First-principles data

We ran PET-OMat-S (machine-learned potential) on PdAg3 [I4/mmm] and found that its mean atomic volume is 17 A^3/atom.

When Pt$_3$NbTa [Cmcm, orthorhombic] is calculated with DFT (r2SCAN), the mean atomic volume is 16 A^3/atom.